DFT results

compound	symmetry	method	σ_abs/V for a small spherical nanoparticle in water at λ = 400–700 nm [μm²/μm³]	σ_abs/V for a small spherical nanoparticle in water at λ = 700–1350 nm [μm²/μm³]
Ni2PtAu	Pmmm	r2SCAN	17	3.5